| formula | system | theory | remark | log10 of the forward rate constant in s⁻¹ (200 °C) | log10 of the forward rate constant in s⁻¹ (300 °C) | log10 of the forward rate constant in s⁻¹ (400 °C) | log10 of the reaction probability per collision from the gas (300 °C, if the layer doesn't block it) |
|---|---|---|---|---|---|---|---|
| splitting of surface-bound SiH2I2 into adsorbed SiH2I and one iodine adatom on the silicon-terminated (111) face of CoSi2 precovered with 9.0 chlorine atoms per square nanometer | 1.12 nm² of surface per periodic cell | harmonic transition-state theory on rev-vdW-DF2 | this method missed its lab check on clean surfaces' barriers; the surface itself rearranges; may include a further rebuilding of the surface; only an estimate, as no saddle converged | -14.9 | -9.9 | -6.4 | -23.8 |